First-principles data

Crystal & Symmetry & Case & Functional & Result \\
\hline
CuInSiS$_4$ & I$\bar{4}$, no. 82 & - & HSE06 hybrid DFT & volume 22.0 Å³ per atom \\
SrMgInAl2 & Imm2 & - & DFT-LDA & electronic density of states near the Fermi level (within about 0.2 eV) 0.264 states/eV per atom \\
Pb3SnSTe3 & R3m & +1% uniaxial strain along [0001] & HLE17 & theoretical bandgap 1.06 eV \\
MgNaAgSnS$_4$ & I$\bar{4}$, no. 82 & under uniaxial strain of +1.6% in the [001] direction & DFT (PBEsol) & volume 24.5 Å³ per atom \\